1. LaCu2Sn2 (100) in P4/nmm, d_slab = 4.5 Å: PBEsol surface energy 1.0 J/m²